{"formula": "PtAu2", "sg": "P-3m1", "case": "(10-11) surface, 11.6 Å film", "xc": "DFT (LDA)", "near-Fermi-level density of states (DOS, window half-width ≈ 0.2 eV) [states/eV per atom]": 0.478}
{"formula": "TiSn₂S₆", "sg": "P-31m, trigonal", "xc": "DFT (LDA)", "near-Fermi-level density of states (DOS, window half-width ≈ 0.4 eV) [states/eV per atom]": 0.295, "maximum zone-centre vibrational frequency of the computational cell [cm-1]": 338.9}
{"formula": "Zn₃CdSSeTe₂", "sg": "Amm2, orthorhombic", "xc": "DFT (r2SCAN)", "remark": "doubtful: it includes the strain energy of another functional's geometry", "formation energy [eV/atom]": -0.67}
{"formula": "Ge₂Si₇C", "sg": "Cm, monoclinic", "xc": "DFT (r2SCAN)", "near-Fermi-level density of states (DOS, window half-width ≈ 0.4 eV) [states/eV per atom]": 0.041}
{"formula": "TaWMo₃", "sg": "I4mm, tetragonal", "case": "vanadium at the tantalum position, doped with 11.1% vanadium", "xc": "DFT (r2SCAN)", "a-axis length [Å]": 3.169, "lattice constant c [Å]": 15.94, "average distance from the dopant site to its 8 nearest neighbors [Å]": 2.752, "atomic volume change ΔΩ/Ω_0 [%]": -0.555}
{"formula": "TaMo₂CrN₂", "sg": "P4mm, tetragonal", "case": "tungsten at the tantalum position (WTa), on 1 of 4 sublattice sites", "xc": "DFT (PBEsol)", "remark": "doubtful", "substitutional energy [eV]": 1.76}
{"formula": "Ti₃Pt₃GeSi₂", "sg": "Imm2, orthorhombic", "case": "neutral titanium-site vacancy (VTi) (site 1 of 2), 36-atom cell, μ_i = μ_i(pure element)", "xc": "DFT (PBEsol)", "formation energy E_f [eV]": 4.44}
{"formula": "WC-type NbN", "case": "gold at the niobium position (AuNb), on 1 of 27 sublattice sites", "xc": "DFT (r2SCAN)", "remark": "doubtful: the average over energy may be far from the value at the Fermi level itself, and can even change the other way", "near-Fermi-level density of states (DOS, window half-width ≈ 0.4 eV) [states/eV per atom]": 0.117}
{"formula": "Ta4SnC2As", "sg": "P-6m2", "case": "neutral Sn-on-As antisite, 32-atom cell, from the pure elements", "xc": "r2SCAN+SOC", "formation energy E_f [eV]": 2.07}
{"formula": "Ta4AlB10", "sg": "P6/mmm", "case": "Nb substituting for Ta (site 1 of 2), 25% Nb", "xc": "hybrid DFT (HSE06)", "near-Fermi-level density of states (DOS, window half-width ≈ 0.4 eV) [states/eV per atom]": 0.213}
{"formula": "AlB2-type ZrB2", "sg": "P6/mmm", "case": "Pb substituting for Zr, 1 in 8", "xc": "DFT (r2SCAN)", "near-Fermi-level density of states (DOS, window half-width ≈ 0.4 eV) [states/eV per atom]": 0.141}
{"formula": "La₄O", "sg": "Pm-3m, cubic", "xc": "DFT (r2SCAN)", "formation energy [eV/atom]": -1.20}